{"compound": "CH3CH(CH3)OH(ads) → CH3CH(CH3)O(ads) + H(ads) on Ru(0001) with 0.6 nm⁻² of preadsorbed para-cymene", "system": "1.59 nm² cell, cymene: p-cymene", "method": "rev-vdW-DF2", "remark": "this method missed its lab check on clean surfaces' barriers; any barrier to entering the layer is left out", "apparent activation energy relative to the gas-phase reactant [eV]": -0.20}